{"formula": "tetragonal EuO₄V", "sg": "I4₁/amd", "xc": "HSE06", "local spin moment on Eu [Bohr magnetons]": 5.90}